water-solvated [Cd(C2H4NO2)2(H2O)2] complex, distorted octahedral, singlet, ligand bound by 2 amine N and 2 carboxyl O; ligand, in any protonation state: glycinate
functional: ωB97M-V/SMD//B3LYP-D4 with no outer waters
IAO-derived charge on the cadmium atom: 1.54 e
mean intrinsic atomic orbital charge per glycinate ligand: -0.81 e
average IAO charge per water ligand: 0.05 e
IAO charge on the most positive H: 0.426 e

aqueous [Cd(H2PO4)2(H2O)4], octahedral, singlet, ligand bound by 2 phosphoryl O, protonated at phosphoryl O ×4; ligand, in any protonation state: phosphate
functional: ωB97M-V/SMD//B3LYP-D4 with no outer waters
IAO-derived charge on the cadmium atom: 1.59 e
average net charge per H2PO4 ligand from IAO population analysis: -0.85 e
average IAO charge per water ligand: 0.03 e
IAO charge on the most positive H: 0.439 e